{"compound": "reaction SiH3CH3* → CH3* + SiH3* on Ru/Si-terminated CsCl-type RuSi(110) precovered with 7.2 Cl per nm²", "system": "0.97 nm² cell", "method": "harmonic transition-state theory on optB88-vdW//rev-vdW-DF2", "remark": "the same calculation in rev-vdW-DF2 missed its lab check on clean surfaces' barriers; the barrier may be too high, as the path starts above the reactants' lowest state; the surface itself rearranges; the layer rearranges into a higher form than its reference, and a lower one may exist", "base-10 logarithm of the reaction probability per incident gas molecule at 300 °C, if not blocked by the layer": -10.5}
{"compound": "gas-phase dissociative ionization e⁻ + ZrPh(OMe)3 → ZrPh(OMe)2⁺ (rearranged) + OCH3 + 2 e⁻", "method": "B2GP-PLYP-D3(BJ)//ωB97X-D3(BJ)", "remark": "not checked against measurements", "thermochemical threshold at 0 K [eV]": 10.69}
{"compound": "outward diffusion of N at the Al-terminated Al3Ti(110) surface", "system": "1.4 N atoms/nm², from its most stable site 2.15 to 5 Å deep to that up to 2.15 Å deep", "method": "r2SCAN+rVV10 + harmonic transition-state theory on rescaled rev-vdW-DF2 geometries and vibrations", "remark": "not checked against measurements", "log10 k (k in s⁻¹) at 200 °C": -1.4, "log10 k (k in s⁻¹) at 300 °C": 1.1, "log10 k (k in s⁻¹) at 400 °C": 2.8}
{"compound": "N vacancy plus H close to the interface between HfO2 and the (0001) face of GaN", "system": "1.5 Å into the GaN from interface 1, the Ga face, (0001), of GaN against HfO2", "method": "r²SCAN", "remark": "one site in one model; the defect moves or rebonds away from this site; includes a wider rearrangement of the stack; not checked against measurements", "binding energy Eb referenced to an isolated H atom, positive for a bound state, with the defect charge unchanged at +1 [eV]": 0.57}
{"compound": "reaction H2O* + I* → HI* + OH* on Al-terminated D023-ZrAl3(110)", "method": "harmonic transition-state theory on RPBE//rev-vdW-DF2", "lg(kf/s⁻¹) at 200 °C, site-normalised, unit coverages": 3.9, "lg(kf/s⁻¹) at 300 °C, site-normalised, unit coverages": 5.3, "lg(kf/s⁻¹) at 400 °C, site-normalised, unit coverages": 6.3, "log10 of the reverse rate coefficient in s⁻¹ per surface site at 300 °C, for unit coverages of the reacting species": 9.8}
{"compound": "single Ru adatom on Cr-substituted Cu(111) (Cr in 1/4 of the top layer)", "method": "transition-state theory on r2SCAN+rVV10 with PBEsol's prefactor", "remark": "not checked against measurements; the search for paths was incomplete; the program warned about an electronic state; functionals disagree on its spin; the added element's arrangement is assumed; the prefactor is assumed, and may be tenfold off", "kex per path, adatom ↔ surface atom (T = 25 °C) [s⁻¹]": 0.35, "kex per path, adatom ↔ surface atom (T = 100 °C) [s⁻¹]": 120, "kex per path, adatom ↔ surface atom (T = 250 °C) [s⁻¹]": 99000, "kex per path, adatom ↔ surface atom (T = 400 °C) [s⁻¹]": 4.1e+06}
{"compound": "Al(CH3)3Cl* + CoCl* → Al(CH3)2Cl* + Co(CH3)Cl* on Co(0001)", "method": "optB88-vdW//rev-vdW-DF2", "remark": "the same calculation in rev-vdW-DF2 missed its lab check; a bond is so stretched that an adsorbate may be little more than its pieces; the barrier may be far too high, as the path may not begin at the reactant's lowest pose; only an estimate, as no saddle converged; a reactant or product has no intact minimum", "activation barrier from reactants adsorbed at infinite separation [eV]": 0.51}
{"compound": "amorphous 4:2:3 indium-gallium-zinc oxide", "system": "O atom (bonded to 2 In, 1 Ga and 1 Zn; 3.13 Å from the defect) at an O vacancy holding one H (charge -1; as H on metal; the missing O was bonded to 1 In, 1 Ga and 1 Zn; nearest metals Ga at 1.8 Å, Zn at 2.5 Å, In at 2.6 Å, Zn at 3.0 Å and In at 3.5 Å)", "method": "r²SCAN", "remark": "such values missed their lab check; a learned potential made the glass; it may ionize in a larger cell; metals trap two of the electrons, and in HSE06 such forms are almost never as stable as charge +1", "¹⁷O quadrupolar coupling constant C_Q [MHz]": -2.54, "EFG tensor asymmetry": 0.80}
{"compound": "Cu solute at the CSL-matched Rh(111)‖Ti(0001) interface", "system": "one solute atom per 1.00 nm², matched at 16:13 surface cells, rotated by 13.9°, Ti strained by 1.6% and 1.6%", "method": "PBEsol", "remark": "the same calculation in r2SCAN missed its lab check; an idealized interface, with no sites tried inside the Ti; a lower structure may exist; the conductor would break within itself first", "solute-induced change in the work of separation per solute atom in the Rice-Wang model, solute on the Rh side after fracture (negative = embrittling) [eV]": -0.22}
{"compound": "ZrN", "space_group": "#225", "system": "random substitution of nitrogen by fluorine, 2.9 per 100 lattice sites, or 6% of the N sites", "method": "PBEsol", "crystal density [g cm⁻³]": 7.35, "(V − V_perfect)/V_perfect at equal number of lattice sites (uncertainty ≥ 0.5 pp) [%]": 0.9}
{"compound": "tetragonal SrTiO3", "system": "copper at the titanium position (Cu_Ti), net spin 1 μB at charge +2 and 0 μB at charge +1", "method": "r²SCAN", "remark": "depends on the cell's size; may include a distortion of the host itself; from an extrapolated curve; such values missed their lab check", "Franck–Condon energy EFC in final charge state +2, from the ground-state geometry of initial charge state +1 [eV]": 0.73, "Huang–Rhys factor in charge state +2, starting from the geometry of charge state +1": 19}
{"compound": "wurtzite ZnO", "space_group": "P63mc", "system": "N on O's site next to a vacancy of Zn, net spin 2 μB at charge +1 and 1 μB at charge 0, in a metastable form at charge +1", "method": "DD-r2SCAN", "remark": "one charge is never the lowest (negative U); from an extrapolated curve; such barriers missed their lab check, and real ones can be far lower", "height of the crossing point above the initial-state minimum in the configuration coordinate diagram, electron capture at q = +1 [eV]": 0.06, "non-radiative electron-capture barrier by Marcus theory, starting from charge state +1 [eV]": 0.04, "classical barrier for hole capture at charge state 0 (configuration-coordinate diagram) [eV]": 0.30, "nonradiative hole capture barrier in the Marcus approximation, charge state 0 before capture [eV]": 0.14}